According to transition-state theory on HSE06-D3(BJ)//r2SCAN+rVV10, the reaction Cl* + MoF6 → F* + MoF5Cl on m-HfO2(-111) with surface chlorine in both bridging (6.9 nm⁻²) and terminal (2.3 nm⁻²) positions (1.31 nm² supercell, gas pressure 10 Pa) (remark: not checked against measurements; includes the strain of a crowded layer) has a log10 of the rate coefficient for desorption of the gaseous product in s⁻¹ at 250 °C of 12.5.